Computed values

When TiGe2N4 in P-3m1, No. 164 is calculated with r²SCAN+rVV10, the density is 5.28 g/cm³, the energy above competing phases is 50 meV/atom and the cohesive energy is 5.30 eV/atom.
We ran DFT-r2SCAN on CrH2 in I4/mmm and found that its density is 4.45 g/cm³, its energy above competing phases is -4 meV/atom, its cohesive energy is 2.72 eV/atom and its states at Fermi level is 0.18 per eV per atom.
When Ag2TeO2 in P21 is calculated with r²SCAN+rVV10, the density is 7.87 g/cm³, the energy above competing phases is 54 meV/atom, the cohesive energy is 3.53 eV/atom and the states at Fermi level is 0.13 per eV per atom.
We ran DFT-r2SCAN on TaFeAl2 in C2/m and found that its density is 8.36 g/cm³, its cohesive energy is 5.22 eV/atom and its states at Fermi level is 0.549 per eV per atom.
We ran r²SCAN+rVV10 on CoMn2S3 in P-4m2 and found that its density is 3.71 g/cm³, its energy above competing phases is 9 meV/atom and its cohesive energy is 4.42 eV/atom.
We ran r²SCAN+rVV10 on Ag2GaAlTe4 in I-4, No. 82 and found that its density is 5.64 g/cm³, its energy above competing phases is 0 meV/atom and its cohesive energy is 3.22 eV/atom.
When Mg3AgSb3 in P3m1, No. 156 is calculated with r²SCAN+rVV10, the density is 5.18 g/cm³, the energy above competing phases is 41 meV/atom, the cohesive energy is 2.74 eV/atom and the states at Fermi level is 0.14 per eV per atom.
When LiTi2Co2Rh4Sn3 in P-3m1, No. 164 is calculated with DFT-r2SCAN, the density is 9.24 g/cm³, the energy above competing phases is 12 meV/atom, the cohesive energy is 4.91 eV/atom and the states at Fermi level is 0.23 per eV per atom.
We ran DFT-r2SCAN on Ti3Mo13 in Amm2, No. 38 and found that its density is 9.25 g/cm³, its energy above competing phases is 29 meV/atom, its cohesive energy is 5.55 eV/atom and its states at Fermi level is 0.54 per eV per atom.
When Cd(OH)Cl in P3m1, No. 156 is calculated with r²SCAN+rVV10, the density is 4.64 g/cm³, the energy above competing phases is 5 meV/atom and the cohesive energy is 3.28 eV/atom.
We ran r²SCAN+rVV10 on AgCd2InS4 in Pmn2_1, No. 31 and found that its density is 4.84 g/cm³, its energy above competing phases is 4 meV/atom and its cohesive energy is 3.27 eV/atom.
When ScNiSi2 in Cmcm, No. 63 is calculated with DFT-r2SCAN, the density is 4.51 g/cm³, the energy above competing phases is -11 meV/atom, the cohesive energy is 5.27 eV/atom and the states at Fermi level is 0.36 per eV per atom.
When Y4B in R-3m, No. 166 is calculated with DFT-r2SCAN, the density is 4.21 g/cm³, the energy above competing phases is 189 meV/atom, the cohesive energy is 4.53 eV/atom and the states at Fermi level is 0.68 per eV per atom.
When Bi2RuO5 in P1, No. 1 is calculated with r²SCAN+rVV10, the density is 8.95 g/cm³, the energy above competing phases is 45 meV/atom and the cohesive energy is 4.51 eV/atom.
We ran DFT-r2SCAN on Ba2In2SnN4 in C2/m, No. 12 and found that its density is 5.58 g/cm³, its energy above competing phases is 92 meV/atom, its cohesive energy is 3.88 eV/atom and its states at Fermi level is 0.29 per eV per atom.
We ran DFT-PBEsol on Ti5Co6Ni2Cu2In5 in I-4m2, No. 119 and found that its density is 8.52 g/cm³, its energy above competing phases is 20 meV/atom and its states at Fermi level is 0.60 per eV per atom.
When Ag2MnV3S8 in R3m, No. 160 is calculated with r²SCAN+rVV10, the density is 4.37 g/cm³, the energy above competing phases is 9 meV/atom, the cohesive energy is 4.38 eV/atom and the states at Fermi level is 0.46 per eV per atom.
When Y2ScN3 in C2/m, No. 12 is calculated with DFT-r2SCAN, the density is 5.30 g/cm³ and the cohesive energy is 6.33 eV/atom.
We ran DFT-r2SCAN on Zr3Mn3GaSn4 in P6_3/mmc, No. 194 and found that its density is 7.62 g/cm³, its energy above competing phases is -34 meV/atom, its cohesive energy is 4.31 eV/atom and its states at Fermi level is 0.42 per eV per atom.
We ran optB86b-vdW on BiCdTe in R-3m, No. 166 and found that its density is 7.22 g/cm³, its energy above competing phases is 92 meV/atom and its states at Fermi level is 0.05 per eV per atom.
We ran r²SCAN+U on Sr3VO5 in P1 and found that its density is 5.10 g/cm³ and its energy above competing phases is 11 meV/atom.
When Sc2TiSi in P4_2/n, No. 86 is calculated with DFT-r2SCAN, the density is 3.46 g/cm³, the energy above competing phases is 90 meV/atom, the cohesive energy is 4.82 eV/atom and the states at Fermi level is 0.57 per eV per atom.
When FeTaO4 in P2/c, No. 13 is calculated with r²SCAN+U+rVV10, the density is 7.67 g/cm³ and the energy above competing phases is -22 meV/atom.
When IrZn4C3 in P-1, No. 2 is calculated with DFT-r2SCAN, the density is 8.10 g/cm³, the energy above competing phases is 68 meV/atom, the cohesive energy is 4.57 eV/atom and the states at Fermi level is 0.15 per eV per atom.
We ran DFT-r2SCAN on IrAg in P4/nmm and found that its density is 15.87 g/cm³, its energy above competing phases is 188 meV/atom, its cohesive energy is 4.81 eV/atom and its states at Fermi level is 0.49 per eV per atom.
We ran r²SCAN+U on Cu7PtO6 in C2/m, No. 12 and found that its density is 7.09 g/cm³ and its energy above competing phases is 41 meV/atom.
When RbN in P4/nmm, No. 129 is calculated with DFT-r2SCAN, the density is 2.22 g/cm³, the energy above competing phases is 15 meV/atom, the cohesive energy is 2.90 eV/atom and the states at Fermi level is 0.72 per eV per atom.
When Zr3MoN5 in Pmc2_1, No. 26 is calculated with DFT-r2SCAN, the density is 6.91 g/cm³, the energy above competing phases is 59 meV/atom, the cohesive energy is 6.66 eV/atom and the states at Fermi level is 0.18 per eV per atom.
When ordered Sn0.375Ge0.625 in I4/mmm, No. 139 is calculated with DFT-r2SCAN, the density is 6.60 g/cm³, the energy above competing phases is 299 meV/atom, the cohesive energy is 3.35 eV/atom and the states at Fermi level is 0.46 per eV per atom.
When RuIr2O7 in P4_2/mnm, No. 136 is calculated with r²SCAN+rVV10, the density is 9.10 g/cm³, the energy above competing phases is 49 meV/atom, the cohesive energy is 5.11 eV/atom and the states at Fermi level is 0.54 per eV per atom.
When Mo2Mn4Zn4GaAl2B2 in Cmmm, No. 65 is calculated with DFT-r2SCAN, the density is 6.91 g/cm³, the energy above competing phases is 62 meV/atom, the cohesive energy is 3.73 eV/atom and the states at Fermi level is 0.31 per eV per atom.
We ran DFT-r2SCAN on LiSrP in Pnma and found that its density is 3.20 g/cm³, its energy above competing phases is 6 meV/atom and its cohesive energy is 3.40 eV/atom.